Simulation summary

- ZnRhSr, slab cut parallel to the (100) plane, roughly 9 angstroms thick, using the ordered phase's crystallographic axes: rVV10 calculated VBM–CBM gap 0.0 eV
- MnSe2O5 [C2/c], (001) surface, 12.7 Å film: DFT-HSE06 electron affinity 2.5 eV